Q: What does DFT-HSE06 give for Ruddlesden-Popper Sr3Cr2O7 (I4/mmm)?
A: The calculated band-gap energy is 2.25 eV.